First-principles data

hydroxylated (0001) surface of α-Al₂O₃ at a bridging OH coverage of 15.3 nm⁻², band of the O-H stretch of hydrogen-bonded OH bonded to two Al (the 2nd highest in wavenumber of 4 such; 3 modes per cell) at the reacting site before the step O-H* + O-MoF5* → (O)2MoF4* + HF (earlier: MoF6 binds at O-H and loses F as HF), simulation cell of 1.4 nm² by r2SCAN+rVV10 (remark: such values missed their lab check in r2SCAN+rVV10) => intensity-weighted ⟨ν̃_harm⟩ 3769 cm^-1, harmonic band position after H → D exchange 2744 cm^-1
hydroxyl-terminated monoclinic HfO₂(-111) with 2.3 terminal and 2.3 bridged OH per nm², gain peak (mostly the O-C stretch of CH3 bonded to O) in the infrared difference spectrum (after less before, reacting groups only, field normal to the surface, 20 cm-1 line width) of the step O-H* + Hf(OMe)4 → O-Hf(OMe)3* + MeOH, simulation cell of 1.3 nm² by r2SCAN+rVV10 (remark: such values missed their lab check in r2SCAN+rVV10; the product may have lower forms) => ν̃_harm 1201 cm^-1